Calculations on CdSr₂S₃ (Immm) with hybrid DFT (HSE06) yield a volume per atom of 25.1 Å³/atom.
Calculations on ZnPbSSe (P3m1) with optB86b-vdW yield an orientationally averaged effective hole mass (harmonic average) of 0.820 mₑ.
Calculations on Mn₂CaAs₂ (P3̄m1) (under biaxial strain of +3% in the (0001) plane, other dimensions fixed) with DFT (r2SCAN) (remark: not the ground state; without LO-TO splitting) yield a highest-frequency Γ mode without LO–TO splitting of 205 cm⁻¹.
With DFT (r2SCAN), we obtain for ordered Ba₂GeSe₀.₅S₃.₅ (P1) (at the lattice parameters of Ba₄Si₂SeS₇) an εs of 14.3.
Calculations on PbHg3TeSe3 (Cm) (on the lattice of CdHg3TeSe3) with hybrid DFT (HSE06) yield a computed band gap Eg of 1.37 eV.
Calculations on Sc2AlN3 (Immm) (+2.4% uniaxial strain along [010]) with SevenNet-l3i5 (machine-learned potential) yield a volume per atom of 10.8 Å³/atom.
Calculations on AuLiSrGeS₂Se₂ (P1) with DFT (r2SCAN) yield a CBM effective mass of 0.43 mₑ.
With PET-MAD-S 1.6 (machine-learned potential), we obtain for ordered Cd₀.₆Zn₀.₄Te (I4̄m2) a formation enthalpy of -0.58 eV per atom.
With PBEsol+DMFT, we obtain for RuZrCl₆ (P31m) a largest long-lived d-shell local moment in the paramagnetic state of 0.073 μ_B and a largest instantaneous d-shell magnetic moment of 1.109 μ_B.
Calculations on ordered Cd₀.₄Zn₀.₆S₀.₆Se₀.₄ (Imm2) (ε_biax = +2% in the (010) plane) with DFT-PBEsol yield a lowest optical phonon frequency at Γ (imaginary shown as negative) of 43.75 cm⁻¹.
With DFT (r2SCAN), we obtain for Ca2C3 (C2/m) a density of 2.648 g/cm^3, an average nearest-neighbor distance of 1.803 Å, a lattice constant a of 5.382 Å, a b of 5.281 Å, a unit-cell edge length c of 5.293 Å and an angle β between the conventional lattice vectors a and c of 104.4 degrees.
With SOGGA, we obtain for stannite ZnCu₂GeSe₄ (ε_biax = +2% in the (001) plane) a lowest optical phonon frequency at Γ (imaginary shown as negative) of 56.55 cm⁻¹.
Calculations on ordered ZnS₀.₂₅Se₀.₅Te₀.₂₅ (Pmm2) with PBEsol+U yield a computed band gap Eg of 1.31 eV.
With MACE-MPA-0+D3(BJ) (machine-learned potential), we obtain for NbInS₄ (P2/c) a bulk elastic modulus of 74 GPa.
With rVV10, we obtain for HfMoS3Te (P3m1) (+0.8% biaxial strain in the (0001) plane) a volume per atom of 22.5 Å³/atom.
With AM05, we obtain for HgLiAgSiSe₄ (I4̄) (remark: doubtful: it includes the strain energy of another functional's geometry) a formation enthalpy of -0.47 eV per atom.
Calculations on RuAl2 (Pnma) with DFT (r2SCAN) (remark: without LO-TO splitting) yield a highest-frequency Γ mode without LO–TO splitting of 436 cm⁻¹.
With DFT (r2SCAN), we obtain for GaSr₃O (Pm3̄m) (remark: without LO-TO splitting) a highest-frequency Γ mode without LO–TO splitting of 250 cm⁻¹.
Calculations on SnTlYI₆ (P312) with DFT-PBEsol yield a formation enthalpy of -1.13 eV per atom.
Calculations on Rh₅Mo (P6̄2m) with r2SCAN+SOC yield a volume per atom of 13.9 Å³/atom.
With DFT (r2SCAN), we obtain for KRb2P (Fm-3m) a G_Hill of 5.57 GPa, a Young's modulus (Voigt–Reuss–Hill average) of 14.96 GPa, an elastic stiffness c11 of 16.89 GPa, an elastic stiffness c12 of 15.42 GPa and an elastic stiffness c44 of 15.22 GPa.
Calculations on ordered In₀.₂Al₀.₈Sb₀.₈As₀.₂ (Cm) with DFT-PBEsol yield a CBM effective mass of 0.23 mₑ.
With r2SCAN-L, we obtain for H6S2IBr (R3m) (remark: doubtful: it includes the strain energy of another functional's geometry) a formation enthalpy of -0.25 eV per atom.
With DFT-PBEsol, we obtain for ScLaNa₂SeS₃ (Pm) a bulk elastic modulus of 45 GPa.